Computed values

| crystal | system | theory | remark | stable defect charge from VBM to CBM of amorphous InGa₃Zn₂O₈ [e] |
|---|---|---|---|---|
| interstitial H atom in the vicinity of the a-HfO₂/a-InGa₃Zn₂O₈ interface | z = 3.3 Å into a-InGa₃Zn₂O₈ (z = 0 at interface 2), nearest bonded atoms 1 O at q = +1 and 1 O at q = -1 | TASK | one site in one model; shallow levels aren't counted; includes a wider rearrangement of the stack; its depth differs with its charge | 1 |
| V_O–2H complex near the interface of a-Al₂O₃ on a-InGa₃Zn₂O₈ | 0.7 Å into the a-Al₂O₃ from interface 1 | r2SCAN | one site in one model; shallow levels aren't counted; the passivant doesn't stay bonded at the defect; includes a wider rearrangement of the stack | 4 |